heterobilayer with PtS2 on top of polar CuGaP2Se6, (√3×√3)R30° on (1×1), polar layer strained to fit, with PtS2 on its Cu-free face and its dipole pointing away from that face | rev-vdW-DF2 with spin-orbit coupling (remark: not checked against measurements; the polarity is only the starting one, as the polar layer doesn't keep both) | Ev(PtS2) − Ev(polar layer) -0.889 eV | valence-band maximum (VBM) energy of PtS2 aligned to the vacuum beneath the polar layer -5.903 eV | conduction band discontinuity, Ec(PtS2) − Ec(polar layer) 0.083 eV | E_CBM(PtS2) − E_vac(below the polar layer) -4.335 eV